DFT results

r2SCAN gives cadmium selenide (CdSe) (No. 160) (lattice parameters set to CdS values) an average high-frequency dielectric constant of 6.273 and a direction-averaged n(0) of 2.505. In the lab, unstrained CdSe (P63mc) shows an electronic permittivity of 6.2 and a refractive index of 2.5 (infrared transparency range). r2SCAN predicts that Al2MgSe3S (No. 8) has an average high-frequency dielectric constant of 4.750 and a direction-averaged n(0) of 2.179. r2SCAN+D3(BJ) predicts that NaKCs2OI2 (No. 71) has an average high-frequency dielectric constant of 3.030 and a direction-averaged n(0) of 1.741. PBEsol predicts that Cd2Mg2STe3 (No. 8) (P = 1.5 GPa) (remark: doubtful) has an average high-frequency dielectric constant of 6.620 and a direction-averaged n(0) of 2.573. r2SCAN+D3(BJ)-ATM gives NbTl2FrS4 (No. 121) (+0.8% strain applied along the [110] axis) an average high-frequency dielectric constant of 5.035 and a direction-averaged n(0) of 2.244. PBEsol gives PtSnS3Se (No. 12) (remark: doubtful) an average high-frequency dielectric constant of 9.536, a lattice thermal conductivity at 300 K, averaged over x, y and z of 12.15 W/(m K), an isotropic average of the lattice thermal conductivity tensor at 300 K in the absence of isotopic disorder of 12.46 W/(m K) and a direction-averaged n(0) of 3.088. GAM gives AlPSiS (No. 156) an average high-frequency dielectric constant of 6.614, a direction-averaged n(0) of 2.572 and a birefringence Δn (ne − no) of -0.518. r2SCAN gives Al2Te3 (Cc) an average high-frequency dielectric constant of 7.094 and a direction-averaged n(0) of 2.663. r2SCAN gives Zn3MgNa2K2P4 (No. 42) an average high-frequency dielectric constant of 7.043 and a direction-averaged n(0) of 2.654. r2SCAN+D4 predicts that BeHgS2 (Pmc21) has an average high-frequency dielectric constant of 6.636 and a direction-averaged n(0) of 2.576. SG4 predicts that SrRaBr4 (No. 166) has an average high-frequency dielectric constant of 3.281, a direction-averaged n(0) of 1.811 and a birefringence Δn (ne − no) of 0.000. AK13 predicts that SnSr2 (No. 225) has an average high-frequency dielectric constant of 7.965, a direction-averaged n(0) of 2.822 and a birefringence Δn (ne − no) of 0.000.